Relaxed structures from a DFT study of interstitial H near the interface of amorphous SiO2 on monolayer MoS2

They can include metastable forms and reference structures, such as a clean host or a free molecule. Learned potentials proposed many of the starting structures, and made any amorphous part.

A periodic cell (H9Mo16O86S32Si41, charge +1), relaxed in r2SCAN+rVV10:
184
Lattice="12.6898 0 0 0 10.9897 0 0 0 22.2049" pbc="T T T"
S 0.848 0.013 1.519
S 4.02 0.014 1.513
S 7.192 0.012 1.511
S 10.368 0.006 1.51
S 2.436 2.767 1.511
S 5.612 2.761 1.51
S 8.784 2.756 1.509
S 11.956 2.762 1.507
S 0.854 5.515 1.515
S 4.023 5.507 1.517
S 7.196 5.501 1.516
S 10.373 5.508 1.516
S 2.445 8.258 1.549
S 5.611 8.255 1.516
S 8.786 8.262 1.517
S 11.944 8.252 1.528
Mo 0.853 1.847 3.068
Mo 4.025 1.849 3.063
Mo 7.198 1.844 3.067
Mo 10.369 1.841 3.065
Mo 2.439 4.594 3.074
Mo 5.609 4.588 3.07
Mo 8.788 4.585 3.067
Mo 11.956 4.596 3.065
Mo 0.846 7.34 3.082
Mo 4.031 7.332 3.078
Mo 7.204 7.338 3.065
Mo 10.363 7.337 3.077
Mo 2.438 10.099 3.082
Mo 5.607 10.092 3.071
Mo 8.777 10.084 3.068
Mo 11.952 10.086 3.076
S 0.846 0.022 4.636
S 4.024 0.03 4.626
S 7.193 0.016 4.628
S 10.356 0.006 4.614
S 2.439 2.76 4.627
S 5.611 2.758 4.626
S 8.787 2.754 4.627
S 11.957 2.769 4.607
S 0.847 5.506 4.634
S 4.027 5.502 4.633
S 7.201 5.503 4.623
S 10.366 5.501 4.625
S 5.622 8.25 4.616
S 2.44 8.259 4.635
S 8.776 8.253 4.63
S 11.948 8.255 4.639
H 4.857 8.732 6.878
O 11.138 1.371 7.123
H 11.834 6.725 7.265
O 4.616 9.527 7.366
H 10.79 0.552 7.492
O 10.981 3.97 7.672
H 10.246 8.36 7.704
O 11.031 6.653 7.792
O 9.711 9.171 7.753
O 0.637 2.737 7.922
Si 11.694 2.568 8.046
O 7.206 9.871 8.007
Si 5.663 10.095 8.454
Si 10.832 5.267 8.638
O 5.282 0.658 8.68
Si 8.429 9.09 8.734
O 3.106 2.156 8.862
O 8.022 7.566 9.094
Si 1.553 2.341 9.21
O 9.333 5.306 9.236
O 5.521 3.131 9.44
Si 4.569 1.837 9.499
O 6.609 5.423 9.482
O 11.393 2.247 9.629
O 0.933 0.925 9.78
O 11.989 5.14 9.764
Si 8.035 6.12 9.781
O 5.546 9.32 9.87
O 8.742 9.813 10.146
Si 5.539 4.509 10.272
O 4.046 5.114 10.264
O 1.316 3.473 10.37
O 1.644 6.072 10.45
O 11.207 10.746 10.425
Si 12.145 1.074 10.46
Si 0.579 4.877 10.703
O 3.71 7.64 10.685
Si 3.139 6.194 11.034
O 9.126 1.227 11.142
O 4.418 1.54 11.088
Si 4.539 8.945 11.053
Si 9.707 10.693 11.055
O 3.461 10.129 11.301
O 8.112 6.081 11.404
O 5.873 4.362 11.865
O 12.435 1.482 12.009
O 10.557 5.987 11.997
Si 3.753 0.503 12.124
O 9.144 3.666 12.19
O 0.184 4.993 12.295
O 6.987 2.128 12.41
Si 8.613 2.143 12.374
Si 9.14 5.291 12.355
O 5.444 8.737 12.393
O 0.738 10.087 12.52
O 9.748 10.093 12.571
O 2.376 1.148 12.669
O 3.128 5.98 12.66
O 12.531 7.61 12.764
Si 0.846 0.682 12.88
Si 11.882 6.134 12.901
Si 6.065 3.29 13.047
O 4.776 0.093 13.323
Si 0.683 8.783 13.465
Si 5.786 9.829 13.544
O 7.31 10.332 13.52
O 9.067 1.343 13.734
O 4.658 2.772 13.69
O 2.204 8.245 13.723
Si 8.859 10.709 13.79
O 8.861 5.604 13.91
Si 2.791 6.766 14.025
O 6.867 3.895 14.335
O 0.471 0.897 14.436
O 11.41 5.988 14.454
O 1.62 6.016 14.914
O 4.136 6.849 14.939
O 0.039 9.294 14.887
O 5.544 9.126 14.975
Si 9.898 6.04 15.059
Si 4.061 2.817 15.191
O 2.762 3.758 15.193
O 9.347 10.098 15.192
O 9.33 7.474 15.546
Si 0.255 10.75 15.563
O 3.581 1.37 15.735
Si 6.743 3.675 15.932
Si 1.804 4.79 15.932
Si 4.824 7.989 15.855
O 5.156 3.441 16.222
O 9.906 4.99 16.293
Si 9.248 8.908 16.271
O 7.561 2.352 16.427
O 11.737 0.283 16.468
O 0.469 3.979 16.464
O 1.59 10.721 16.48
O 3.664 8.71 16.739
O 7.339 4.917 16.797
Si 2.678 0.819 16.948
O 5.918 7.41 16.924
O 7.874 9.134 17.131
O 10.543 8.949 17.229
O 2.465 5.323 17.341
Si 8.824 4.923 17.496
O 9.565 1.113 17.622
O 1.888 2.076 17.656
Si 0.559 2.967 17.716
Si 11.115 0.811 17.848
Si 8.325 2.117 17.849
O 3.606 0.09 18.041
Si 6.677 8.415 17.976
O 11.945 2.2 18.21
Si 3.864 9.479 18.153
O 8.946 3.544 18.334
O 9.147 6.173 18.441
O 5.451 9.352 18.552
O 12.674 8.497 18.715
Si 11.152 9.078 18.716
H 6.808 0.796 18.88
Si 2.205 5.31 18.916
O 7.318 1.601 18.999
O 0.92 4.079 19.024
O 11.279 10.687 19.016
O 2.735 8.859 19.137
O 7.393 7.813 19.295
H 4.052 4.148 19.48
O 1.537 6.587 19.552
Si 8.876 7.221 19.647
Si 1.314 8.217 19.606
O 10.103 8.302 19.683
O 3.421 4.794 19.809
H 0.5 3.931 19.886
O 8.881 6.517 21.087
O 0.931 8.718 21.074
H 8.088 6.111 21.451
H 1.578 8.657 21.794

A periodic cell (H9Mo16O86S32Si41, charge +1), relaxed in r2SCAN+rVV10:
184
Lattice="12.6898 0 0 0 10.9897 0 0 0 22.2049" pbc="T T T"
H 8.82 2.74 0.259
S 2.479 2.757 1.531
S 5.625 2.754 1.526
S 12.024 2.753 1.514
S 0.9 5.504 1.534
S 4.061 5.497 1.545
S 7.214 5.512 1.528
S 10.427 5.521 1.514
S 5.637 8.246 1.535
S 12.002 8.239 1.534
S 8.825 8.26 1.526
S 0.902 10.987 1.535
S 4.053 10.988 1.537
S 7.217 10.972 1.522
S 10.423 10.966 1.513
S 8.825 2.746 1.616
S 2.49 8.24 1.571
Mo 0.901 1.836 3.085
Mo 4.058 1.837 3.087
Mo 7.195 1.81 3.075
Mo 10.456 1.806 3.068
Mo 2.478 4.579 3.099
Mo 5.65 4.577 3.095
Mo 8.829 4.631 3.068
Mo 11.994 4.586 3.078
Mo 0.889 7.326 3.102
Mo 4.072 7.322 3.109
Mo 7.236 7.338 3.077
Mo 10.412 7.336 3.083
Mo 2.479 10.081 3.107
Mo 5.644 10.075 3.094
Mo 8.819 10.081 3.08
Mo 11.999 10.069 3.085
S 7.231 0.002 4.649
S 8.831 2.749 4.592
S 12.004 2.757 4.624
S 7.244 5.508 4.642
S 10.407 5.507 4.638
S 5.665 8.243 4.648
S 8.819 8.25 4.638
S 10.408 10.981 4.629
S 0.885 0.008 4.655
S 4.063 0.015 4.653
S 2.477 2.745 4.654
S 5.646 2.742 4.652
S 0.882 5.491 4.654
S 4.067 5.487 4.661
S 2.478 8.244 4.664
S 11.99 8.246 4.653
O 11.115 1.408 7.107
H 4.548 8.527 7.28
O 4.553 9.482 7.381
H 10.764 0.606 7.508
O 10.976 4.003 7.654
H 11.999 6.911 7.661
H 10.192 8.329 7.678
O 9.643 9.133 7.683
O 11.076 6.69 7.822
O 0.626 2.758 7.898
Si 11.685 2.601 8.042
O 7.154 9.851 7.963
Si 5.621 10.086 8.446
O 5.25 0.658 8.603
Si 10.835 5.288 8.645
Si 8.382 9.081 8.701
O 3.09 2.156 8.824
O 7.98 7.563 9.084
Si 1.54 2.344 9.192
O 9.321 5.324 9.192
O 5.513 3.112 9.416
Si 4.551 1.825 9.467
O 6.607 5.399 9.464
O 11.38 2.265 9.613
O 0.905 0.925 9.733
O 11.999 5.142 9.752
Si 8.021 6.115 9.775
O 5.535 9.335 9.869
O 8.721 9.833 10.085
O 4.043 5.094 10.234
Si 5.535 4.487 10.263
Si 12.127 1.076 10.439
O 1.309 3.468 10.354
O 1.653 6.064 10.419
O 11.175 10.758 10.373
O 3.735 7.617 10.634
Si 0.587 4.877 10.704
O 4.4 1.499 11.043
Si 3.148 6.18 11.017
Si 9.679 10.7 11.019
O 9.098 1.232 11.108
Si 4.529 8.931 11.054
O 3.437 10.101 11.29
O 8.117 6.074 11.39
O 5.872 4.35 11.848
O 12.421 1.472 11.981
O 10.56 5.961 11.982
Si 3.731 0.484 12.105
O 9.128 3.657 12.166
O 0.189 4.992 12.284
O 6.969 2.123 12.398
Si 8.593 2.137 12.357
Si 9.14 5.28 12.352
O 5.438 8.725 12.382
O 0.721 10.075 12.485
O 9.716 10.083 12.522
O 2.353 1.139 12.626
O 3.135 5.968 12.63
O 12.517 7.607 12.732
Si 0.827 0.666 12.864
Si 11.881 6.13 12.899
Si 6.055 3.288 13.049
O 4.765 0.086 13.292
Si 0.683 8.772 13.439
Si 5.77 9.821 13.54
O 7.295 10.321 13.509
O 9.061 1.327 13.702
O 4.646 2.783 13.679
O 2.207 8.23 13.658
Si 8.848 10.694 13.766
O 8.862 5.593 13.902
Si 2.771 6.745 14.005
O 6.873 3.892 14.323
O 0.447 0.878 14.411
O 11.4 5.995 14.444
O 1.583 6.015 14.861
O 4.125 6.842 14.903
O 0.054 9.278 14.862
O 5.512 9.124 14.964
Si 9.894 6.038 15.059
Si 4.044 2.851 15.189
O 2.794 3.841 15.186
O 9.358 10.08 15.155
O 9.313 7.469 15.532
Si 0.269 10.733 15.553
O 3.555 1.401 15.701
Si 4.798 7.973 15.84
Si 6.747 3.674 15.926
Si 1.781 4.825 15.951
O 5.168 3.437 16.214
O 9.908 4.993 16.293
Si 9.24 8.907 16.254
O 7.567 2.349 16.411
O 0.487 3.952 16.436
O 1.622 10.708 16.433
O 11.747 0.221 16.468
O 3.643 8.685 16.725
O 7.351 4.914 16.79
Si 2.663 0.848 16.93
O 5.915 7.405 16.89
O 7.854 9.15 17.088
O 10.515 8.926 17.233
O 2.425 5.454 17.309
Si 8.832 4.913 17.498
O 9.595 1.123 17.566
O 1.876 2.06 17.65
Si 11.154 0.84 17.826
Si 8.351 2.103 17.819
Si 0.598 3.057 17.812
Si 6.66 8.422 17.934
O 3.631 0.099 17.984
Si 3.845 9.488 18.12
O 11.963 2.207 18.173
O 8.938 3.534 18.338
O 9.149 6.154 18.46
O 5.437 9.348 18.523
O 12.658 8.519 18.725
Si 11.144 9.099 18.707
H 6.759 0.826 18.773
Si 2.1 5.261 18.9
O 7.36 1.548 18.975
O 0.96 4.09 19.01
O 11.249 10.704 19.006
O 2.719 8.911 19.129
H 4.007 4.194 19.338
O 7.394 7.83 19.253
O 1.538 6.609 19.561
Si 8.872 7.244 19.62
Si 1.316 8.207 19.583
O 3.451 4.882 19.712
O 10.098 8.317 19.693
O 8.798 6.568 21.091
O 0.963 8.748 21.07
H 7.953 6.176 21.33
H 1.703 8.808 21.682

A periodic cell (H9Mo16O86S32Si41, charge +1), relaxed in HSE06+D3(BJ):
184
Lattice="12.6898 0 0 0 10.9897 0 0 0 22.2049" pbc="T T T"
S 0.694 0.114 1.482
S 3.869 0.116 1.47
S 7.047 0.114 1.476
S 10.22 0.109 1.481
S 2.282 2.867 1.474
S 5.466 2.86 1.472
S 8.64 2.858 1.48
S 11.805 2.863 1.479
S 0.7 5.613 1.485
S 3.87 5.601 1.476
S 7.053 5.602 1.484
S 10.232 5.605 1.494
S 2.291 8.355 1.511
S 5.465 8.355 1.476
S 8.643 8.364 1.487
S 11.797 8.351 1.493
Mo 0.703 1.945 3.014
Mo 7.049 1.945 3.013
Mo 10.221 1.942 3.018
Mo 3.874 1.95 3.003
Mo 2.287 4.692 3.019
Mo 5.461 4.688 3.011
Mo 8.642 4.686 3.019
Mo 11.809 4.694 3.022
Mo 0.697 7.438 3.028
Mo 3.881 7.432 3.013
Mo 7.058 7.439 3.01
Mo 10.217 7.438 3.027
Mo 2.287 10.199 3.019
Mo 5.457 10.194 3.009
Mo 8.629 10.186 3.017
Mo 11.804 10.186 3.024
S 3.871 0.133 4.54
S 10.207 0.106 4.546
S 5.459 2.859 4.548
S 11.811 2.865 4.54
S 7.05 5.605 4.548
S 5.469 8.35 4.53
S 0.702 0.119 4.559
S 7.04 0.116 4.552
S 2.291 2.858 4.55
S 8.636 2.855 4.557
S 0.702 5.606 4.564
S 3.878 5.603 4.551
S 10.218 5.601 4.56
S 2.294 8.36 4.554
S 8.627 8.355 4.558
S 11.802 8.356 4.566
H 4.864 9.046 6.624
O 11.245 1.338 7.073
H 11.871 6.66 7.231
O 4.661 9.795 7.191
H 10.791 0.566 7.413
O 11.024 3.927 7.675
H 10.243 8.323 7.709
O 11.088 6.607 7.782
O 9.701 9.125 7.753
O 0.694 2.702 7.922
Si 11.753 2.528 8.027
O 7.201 9.834 8.031
Si 5.651 10.095 8.419
Si 10.88 5.229 8.631
Si 8.431 9.062 8.744
O 5.371 0.626 8.878
O 3.152 2.086 8.916
O 8.047 7.541 9.129
Si 1.59 2.279 9.214
O 9.386 5.293 9.237
O 5.526 3.139 9.508
O 6.678 5.368 9.527
Si 4.605 1.83 9.599
O 11.43 2.179 9.597
O 5.359 9.1 9.657
O 0.955 0.86 9.751
O 12.033 5.089 9.756
Si 8.088 6.092 9.797
O 8.742 9.812 10.141
Si 5.586 4.51 10.344
O 4.135 5.193 10.32
Si 12.176 1.013 10.44
O 1.338 3.404 10.374
O 1.69 5.995 10.445
O 11.207 10.71 10.432
Si 0.617 4.815 10.695
O 3.614 7.663 10.943
Si 4.541 8.947 11.016
Si 3.141 6.159 11.121
Si 9.709 10.679 11.056
O 9.132 1.214 11.158
O 4.44 1.615 11.198
O 3.548 10.196 11.263
O 8.165 6.056 11.418
O 5.896 4.349 11.945
O 12.482 1.407 11.985
O 10.604 5.974 11.977
Si 3.791 0.516 12.174
O 9.209 3.654 12.213
O 5.614 8.858 12.235
O 0.205 4.944 12.278
Si 8.667 2.14 12.399
Si 9.202 5.276 12.355
O 7.049 2.152 12.504
O 0.853 10.027 12.524
O 9.74 10.071 12.566
O 2.403 1.122 12.723
O 3.066 5.826 12.717
O 12.6 7.584 12.677
Si 0.88 0.624 12.882
Si 11.942 6.124 12.852
Si 6.112 3.298 13.139
O 4.793 0.066 13.37
Si 0.749 8.714 13.448
Si 5.844 9.827 13.508
O 7.345 10.385 13.6
O 9.157 1.34 13.743
O 4.75 2.76 13.845
O 2.226 8.117 13.768
Si 8.908 10.715 13.804
O 8.936 5.608 13.911
Si 2.789 6.63 14.087
O 0.434 0.823 14.416
O 6.941 3.923 14.42
O 11.478 6.056 14.412
O 0.054 9.219 14.844
O 4.194 6.724 14.9
O 5.58 8.994 14.854
O 1.657 5.915 15.027
Si 9.983 6.111 15.014
O 9.424 10.115 15.2
Si 4.165 2.781 15.357
O 2.948 3.797 15.421
O 9.366 7.499 15.54
Si 0.336 10.656 15.533
Si 4.889 7.882 15.778
O 3.651 1.354 15.887
Si 6.871 3.591 15.987
Si 1.873 4.751 16.125
O 10.04 5.075 16.27
Si 9.273 8.931 16.274
O 1.73 10.583 16.33
O 7.762 2.262 16.373
O 5.343 3.292 16.37
O 11.892 0.167 16.541
O 0.577 3.837 16.548
O 3.751 8.599 16.673
O 6.031 7.323 16.809
Si 2.694 0.692 17.003
O 7.518 4.727 16.975
O 7.87 9.149 17.075
O 10.525 8.928 17.279
Si 9.031 4.918 17.483
O 2.444 5.362 17.515
O 9.668 0.893 17.68
O 1.772 1.797 17.751
Si 8.476 1.925 17.76
Si 11.26 0.681 17.901
Si 0.629 2.925 17.904
Si 6.721 8.329 17.899
O 9.406 3.367 18.139
Si 3.884 9.293 18.127
O 3.606 10.891 18.069
O 11.866 2.189 18.213
H 10.367 3.15 18.28
O 5.468 9.155 18.545
O 9.335 5.945 18.633
O 0.016 8.341 18.649
Si 11.223 8.975 18.732
H 6.553 1.617 18.911
O 7.506 1.679 18.996
O 0.971 3.917 19.127
Si 2.085 5.126 19.088
O 7.514 7.666 19.139
O 2.762 8.608 19.06
O 11.411 10.574 19.074
Si 1.323 8.058 19.594
O 1.448 6.451 19.735
Si 8.947 7.142 19.684
O 10.176 8.203 19.707
O 3.446 4.696 19.838
H 3.499 4.789 20.791
O 0.937 8.783 20.97
O 8.809 6.546 21.156
H 7.971 6.232 21.505
H 1.536 8.723 21.723

A periodic cell (H9Mo16O86S32Si41, charge +1), relaxed in HSE06+D3(BJ):
184
Lattice="12.6898 0 0 0 10.9897 0 0 0 22.2049" pbc="T T T"
H 10.475 0.033 0.276
S 0.968 0.055 1.543
S 7.249 0.053 1.537
S 8.853 2.82 1.532
S 12.062 2.825 1.529
S 0.955 5.551 1.544
S 10.457 5.556 1.539
S 5.686 8.29 1.549
S 8.856 8.277 1.532
S 12.049 8.267 1.542
S 10.458 0.045 1.629
S 4.107 0.054 1.55
S 2.527 2.804 1.552
S 5.694 2.799 1.554
S 4.111 5.54 1.559
S 7.264 5.535 1.553
S 2.543 8.29 1.579
Mo 0.938 1.885 3.082
Mo 4.111 1.882 3.088
Mo 7.288 1.881 3.083
Mo 10.457 1.937 3.06
Mo 2.526 4.63 3.095
Mo 5.692 4.624 3.097
Mo 8.867 4.634 3.076
Mo 12.05 4.645 3.071
Mo 0.938 7.371 3.089
Mo 4.12 7.368 3.099
Mo 7.283 7.371 3.073
Mo 10.45 7.385 3.079
Mo 2.533 10.135 3.097
Mo 5.687 10.128 3.088
Mo 8.819 10.096 3.063
Mo 12.088 10.097 3.069
S 10.447 0.046 4.544
S 7.277 0.047 4.623
S 0.94 0.054 4.63
S 4.112 0.063 4.629
S 2.521 2.793 4.628
S 5.702 2.789 4.63
S 8.877 2.808 4.619
S 12.042 2.823 4.598
S 0.934 5.545 4.629
S 4.111 5.538 4.639
S 7.287 5.547 4.623
S 10.453 5.552 4.609
S 2.526 8.293 4.63
S 5.71 8.288 4.619
S 8.854 8.287 4.615
S 12.042 8.29 4.625
O 11.071 1.448 7.066
H 4.497 8.589 7.193
O 4.501 9.536 7.33
H 10.705 0.652 7.455
O 10.942 4.024 7.658
H 11.986 6.93 7.689
H 10.125 8.303 7.69
O 9.566 9.095 7.675
O 11.064 6.707 7.827
O 0.585 2.765 7.884
Si 11.645 2.616 8.023
O 7.091 9.843 7.955
Si 5.559 10.099 8.422
O 5.208 0.669 8.615
Si 10.806 5.309 8.645
Si 8.317 9.082 8.701
O 3.042 2.159 8.824
O 7.918 7.578 9.133
Si 1.491 2.346 9.177
O 9.293 5.36 9.185
O 5.456 3.121 9.428
Si 4.5 1.833 9.472
O 6.59 5.381 9.478
O 11.339 2.255 9.585
O 0.856 0.925 9.705
O 11.962 5.154 9.754
Si 7.989 6.12 9.791
O 5.441 9.316 9.819
O 8.668 9.874 10.056
O 4.026 5.125 10.243
O 1.254 3.464 10.34
Si 5.503 4.491 10.275
Si 12.085 1.074 10.419
O 1.624 6.051 10.416
O 11.124 10.766 10.373
Si 0.548 4.877 10.699
O 3.67 7.631 10.681
O 4.342 1.507 11.045
Si 3.108 6.182 11.033
Si 4.482 8.945 11.046
Si 9.625 10.717 11.008
O 9.057 1.25 11.113
O 3.397 10.113 11.295
O 8.091 6.058 11.403
O 5.828 4.35 11.86
O 12.393 1.462 11.957
O 10.529 5.968 11.989
Si 3.686 0.492 12.109
O 9.119 3.661 12.193
O 0.152 4.999 12.276
O 5.434 8.768 12.344
Si 8.572 2.148 12.372
O 6.953 2.151 12.43
Si 9.119 5.281 12.368
O 0.693 10.069 12.493
O 9.645 10.082 12.501
O 2.31 1.134 12.641
O 3.081 5.952 12.64
O 12.476 7.612 12.739
Si 0.782 0.661 12.858
Si 11.85 6.134 12.897
Si 6.033 3.312 13.072
O 4.723 0.097 13.29
Si 0.649 8.768 13.447
Si 5.734 9.84 13.528
O 7.253 10.347 13.534
O 9.046 1.324 13.702
O 4.638 2.797 13.716
O 2.159 8.206 13.671
Si 8.811 10.697 13.761
O 8.849 5.602 13.916
Si 2.732 6.728 14.015
O 6.845 3.937 14.335
O 0.372 0.879 14.393
O 11.382 5.99 14.442
O 1.565 5.993 14.889
O 4.095 6.835 14.89
O 5.46 9.118 14.932
O 0.03 9.282 14.866
Si 9.884 6.045 15.067
O 9.336 10.075 15.138
Si 4.051 2.867 15.228
O 2.787 3.832 15.232
O 9.315 7.477 15.536
Si 0.258 10.738 15.544
O 3.594 1.417 15.755
Si 4.768 7.968 15.819
Si 6.743 3.706 15.934
Si 1.769 4.815 15.984
O 5.171 3.471 16.24
Si 9.214 8.914 16.247
O 9.905 5.014 16.308
O 7.564 2.376 16.394
O 1.642 10.721 16.363
O 11.775 0.208 16.511
O 0.482 3.935 16.471
O 3.62 8.669 16.715
O 7.357 4.932 16.806
Si 2.662 0.837 16.936
O 5.895 7.404 16.856
O 7.82 9.147 17.064
O 10.473 8.948 17.244
O 2.402 5.449 17.34
O 9.598 1.141 17.528
Si 8.835 4.915 17.513
O 1.853 2.024 17.668
Si 11.141 0.846 17.837
Si 8.347 2.106 17.794
Si 0.595 3.037 17.84
Si 6.636 8.409 17.91
O 3.593 0.061 17.999
Si 3.816 9.452 18.116
O 11.955 2.2 18.203
O 8.935 3.526 18.33
O 9.154 6.13 18.503
O 5.407 9.314 18.514
H 6.73 0.834 18.704
O 12.617 8.55 18.75
Si 11.1 9.115 18.715
O 7.358 1.521 18.932
Si 2.068 5.263 18.927
O 0.97 4.059 19.04
O 11.191 10.718 19.03
O 2.687 8.864 19.112
O 7.378 7.811 19.216
H 4.008 4.277 19.401
O 1.45 6.599 19.561
Si 8.849 7.243 19.628
Si 1.276 8.2 19.589
O 10.056 8.336 19.7
O 3.42 4.942 19.757
O 8.778 6.618 21.115
O 0.967 8.746 21.081
H 8.036 6.047 21.319
H 1.703 8.717 21.697

A periodic cell (H9Mo16O86S32Si41, net moment 1 μB), relaxed in HSE06+D3(BJ):
184
Lattice="12.6898 0 0 0 10.9897 0 0 0 22.2049" pbc="T T T"
H 9.368 0.654 0.38
S 10.215 0.165 1.347
S 3.97 0.106 1.539
S 7.115 0.111 1.512
S 2.401 2.856 1.535
S 5.562 2.857 1.528
S 8.723 2.875 1.507
S 11.94 2.861 1.507
S 0.825 5.607 1.538
S 3.98 5.597 1.541
S 7.145 5.592 1.528
S 10.34 5.601 1.522
S 5.558 8.344 1.531
S 8.747 8.332 1.508
S 0.813 0.088 1.562
S 2.403 8.347 1.588
S 11.926 8.351 1.566
Mo 10.32 1.947 3.01
Mo 7.164 7.43 3.048
Mo 8.721 10.177 3.009
Mo 0.814 1.937 3.065
Mo 3.987 1.938 3.071
Mo 7.154 1.94 3.055
Mo 2.402 4.68 3.081
Mo 5.568 4.68 3.071
Mo 8.746 4.683 3.053
Mo 11.919 4.684 3.055
Mo 0.811 7.414 3.099
Mo 3.992 7.419 3.085
Mo 10.324 7.428 3.06
Mo 2.41 10.191 3.103
Mo 5.563 10.183 3.067
Mo 11.975 10.143 3.154
S 10.31 0.1 4.528
S 4.001 0.123 4.617
S 7.171 0.103 4.585
S 2.398 2.846 4.61
S 5.579 2.849 4.607
S 8.758 2.843 4.582
S 11.902 2.852 4.561
S 0.805 5.576 4.621
S 3.991 5.588 4.62
S 7.168 5.601 4.594
S 10.325 5.592 4.59
S 2.407 8.341 4.629
S 5.592 8.34 4.588
S 8.738 8.36 4.574
S 0.841 0.127 4.655
S 11.908 8.305 4.651
H 4.881 8.857 6.732
O 11.177 1.375 7.071
H 11.839 6.694 7.219
O 4.598 9.566 7.316
H 10.76 0.588 7.424
O 10.993 3.962 7.665
H 10.213 8.302 7.696
O 9.669 9.104 7.725
O 11.064 6.638 7.781
O 0.65 2.73 7.9
Si 11.711 2.559 8.018
O 7.177 9.829 7.986
Si 5.638 10.082 8.43
Si 10.854 5.259 8.629
O 5.293 0.645 8.704
Si 8.402 9.062 8.722
O 3.107 2.129 8.86
O 8.007 7.551 9.135
Si 1.552 2.317 9.191
O 9.358 5.315 9.222
Si 4.565 1.821 9.513
O 5.511 3.115 9.454
O 6.648 5.372 9.493
O 11.398 2.211 9.588
O 0.923 0.896 9.731
O 12.007 5.124 9.751
Si 8.055 6.096 9.797
O 5.49 9.268 9.812
O 8.726 9.836 10.099
Si 5.558 4.489 10.29
O 4.085 5.129 10.264
Si 12.146 1.042 10.428
O 1.307 3.44 10.351
O 1.67 6.026 10.43
O 11.188 10.731 10.404
Si 0.592 4.852 10.694
O 3.687 7.631 10.731
Si 3.148 6.169 11.05
Si 4.534 8.934 11.044
Si 9.688 10.689 11.033
O 9.118 1.224 11.132
O 4.402 1.53 11.095
O 3.471 10.124 11.292
O 8.141 6.044 11.414
O 5.882 4.342 11.878
O 12.448 1.438 11.969
O 10.578 5.958 11.996
Si 3.748 0.488 12.132
O 9.175 3.642 12.199
O 0.194 4.973 12.276
O 5.489 8.76 12.344
O 7.007 2.135 12.432
Si 8.627 2.129 12.38
Si 9.17 5.264 12.371
O 0.757 10.046 12.506
O 9.71 10.067 12.533
O 2.365 1.115 12.668
O 3.119 5.922 12.658
O 12.535 7.59 12.748
Si 0.838 0.64 12.869
Si 11.902 6.113 12.898
Si 6.085 3.291 13.079
O 4.774 0.075 13.318
Si 0.704 8.746 13.458
Si 5.789 9.819 13.536
O 7.305 10.335 13.542
O 9.093 1.313 13.719
O 4.691 2.775 13.727
O 2.212 8.183 13.694
Si 8.862 10.685 13.78
O 8.899 5.579 13.92
Si 2.782 6.702 14.032
O 6.9 3.905 14.346
O 0.42 0.857 14.403
O 11.433 5.972 14.445
O 1.619 5.972 14.916
O 4.15 6.809 14.901
O 5.526 9.083 14.936
O 0.077 9.26 14.874
Si 9.934 6.028 15.069
Si 4.102 2.841 15.239
O 2.844 3.813 15.245
O 9.374 10.064 15.161
O 9.362 7.462 15.529
Si 0.3 10.717 15.553
O 3.635 1.393 15.761
Si 4.824 7.943 15.828
Si 6.797 3.673 15.945
Si 1.825 4.79 16.007
O 5.226 3.435 16.25
O 9.955 4.997 16.309
Si 9.261 8.892 16.259
O 7.621 2.346 16.408
O 1.683 10.7 16.377
O 11.811 0.191 16.508
O 0.536 3.909 16.483
O 3.675 8.654 16.714
O 7.408 4.903 16.809
Si 2.708 0.813 16.946
O 5.944 7.376 16.87
O 7.866 9.117 17.076
O 10.523 8.922 17.246
O 2.459 5.413 17.365
Si 8.886 4.896 17.517
O 9.644 1.109 17.553
O 1.906 2.001 17.68
Si 11.191 0.813 17.85
Si 8.401 2.086 17.814
Si 0.644 3.01 17.854
Si 6.683 8.381 17.927
O 3.644 0.037 18.003
Si 3.862 9.427 18.124
O 12.004 2.171 18.205
O 8.996 3.508 18.331
O 9.197 6.119 18.493
O 5.453 9.289 18.521
O 12.672 8.506 18.717
Si 11.157 9.077 18.721
H 6.809 0.801 18.756
O 7.407 1.522 18.955
Si 2.118 5.231 18.954
O 11.257 10.68 19.027
O 1.014 4.03 19.054
O 2.729 8.836 19.107
O 7.424 7.787 19.232
H 3.972 4.133 19.555
O 1.509 6.575 19.57
Si 8.895 7.213 19.643
Si 1.317 8.175 19.593
O 10.11 8.297 19.695
O 3.459 4.904 19.794
O 8.828 6.569 21.111
O 0.962 8.737 21.056
H 8.028 6.131 21.405
H 1.619 8.656 21.755
